Calculated properties

Compound; System; Functional; Remark; Result
amorphous InGaZnO₄ quenched at 270 K/ps; "In atom (bonded to 5 O; 3.21 Å from the defect) at interstitial H (charge +1; as a hydroxyl; nearest metals Zn at 2.3 Å, Zn at 2.4 Å, Ga at 2.5 Å, Ga at 2.8 Å and In at 3.2 Å)"; DFT-r2SCAN; "such values missed their lab check, which had only other elements; a learned potential made the glass"; "quadrupole coupling C_Q of ¹¹⁵In 367 MHz; field-gradient asymmetry η 0.20"
dried amorphous SiO2, with strained, exposed Si and 1.4 free OH per nm²; "reaction [C4H9S]* + MoCl5 → Cl* + [C4H9S]MoCl4 at a full inhibitor layer of butanethiol (bound by BuSH → C4H9S* + H*; 0.7 per nm²), 1.45 nm² cell"; r2SCAN+rVV10; "an unconfirmed saddle; one patch of a glass that a learned potential made; the slab has a lower form"; "Bader charge of the reacting Si atom at the transition state 3.21 e; Bader charge of the reacting S atom at the transition state -0.38 e; Bader charge of the reacting Mo atom at the transition state 1.99 e; Bader charge of the reacting Cl atom at the transition state -0.71 e"